Task: estimate the DFT (PBEsol) result for Pd2AgZn [Fm-3m, No. 225].
Answer: density of states within about 0.4 eV of the Fermi level 0.229 states/eV per atom